DFT results

compound & space group & functional & heat of formation [eV atom⁻¹] \\
\hline
Ca4PAt5 & C2/m & r2SCAN+rVV10 & -1.6 \\